Calculations on CrRhTaTi [F-43m, no. 216] with r²SCAN yield a L* value of 85, an a* coordinate in CIELAB color space of -5, a b* of 3 and a CIELAB chroma of 5.

With r²SCAN, we obtain for Fe3Ga4 [C2/m, no. 12] a stiffness coefficient c11 of 199 GPa, a stiffness coefficient c12 of 93.4 GPa, a stiffness coefficient c13 of 94.8 GPa, a stiffness coefficient c22 of 198 GPa, a stiffness coefficient c23 of 82.6 GPa and a stiffness coefficient c33 of 185 GPa.

With r²SCAN, we obtain for AgPd2Pt [R-3m, no. 166] a distance between nearest silver atoms of 2.78 Å, a distance between nearest palladium atoms of 2.78 Å and a distance between nearest platinum atoms of 2.78 Å.

With r2SCAN+rVV10, we obtain for AsBa4BiO [Cmcm, no. 63] an arsenic 4s occupation number per atom of 1.8, an occupied As 4s band centre relative to the VBM of -8.95 eV, an arsenic 4p occupation number per atom of 4.8, an occupied As 4p band centre relative to the VBM of -0.96 eV, an oxygen 2p occupation number per atom of 5.3 and an occupied O 2p band centre relative to the VBM of -2.85 eV.

With r²SCAN, we obtain for Ag4Al3La2Zn [P-4m2, no. 115] a stiffness coefficient c11 of 122 GPa, a stiffness coefficient c12 of 43.8 GPa, a stiffness coefficient c13 of 74.5 GPa, a stiffness coefficient c33 of 94.3 GPa, a stiffness coefficient c44 of 33.3 GPa and a stiffness coefficient c66 of 18.3 GPa.

Calculations on C14H12N2O8 [P-1, no. 2] with r2SCAN+rVV10 yield a mean net atomic charge of C from Bader analysis of 0.64 e, a mean net atomic charge of H from Bader analysis of 0.31 e, a mean net atomic charge of O from Bader analysis of -1.25 e and a mean net atomic charge of N from Bader analysis of -1.38 e.

Calculations on Ga2Ge5La5 [C2/m, no. 12] with r²SCAN yield an EFG Vzz (Ga) of -3.07 ×10²¹ V/m², an asymmetry parameter η of the Ga EFG tensor of 0.37, a Ga quadrupolar coupling constant CQ (absolute value) of 12.7 MHz and a highest Ga NQR frequency of 6.49 MHz.

With r2SCAN+SOC, we obtain for CuKS3Ti [P21/m, no. 11] a VB spin splitting of 0.00 meV, a valence-band linear Rashba/Dresselhaus spin-splitting coefficient of 0.00 eV Å, a spin splitting of the conduction band of 0.00 meV and a SOC-induced spin-splitting parameter α (conduction band) of 0.00 eV Å.

Calculations on MgCrF5 [P21/c] with r2SCAN+U yield a stiffness coefficient c44 of 31.1 GPa, a stiffness coefficient c55 of 37.7 GPa, a stiffness coefficient c66 of 71.5 GPa, a stiffness coefficient c15 of -4.3 GPa, a stiffness coefficient c25 of 6.6 GPa and a stiffness coefficient c35 of -19.6 GPa.

Calculations on Mg2NbMoO6 [R3] with r2SCAN+U yield an avg. spin mag. moment per Mo (own + induced) of 3 Bohr magnetons.

With r²SCAN, we obtain for Ag2MgP2S6 [C2/c, no. 15] an energy above the convex hull of 0.0 meV per atom, a cohesive energy Ec of 3.47 eV atom⁻¹ and a ρ of 3.46 g/cm³.

With r²SCAN, we obtain for FeScSi2Zr [C2/m, no. 12] a stiffness coefficient c46 of 0.7 GPa.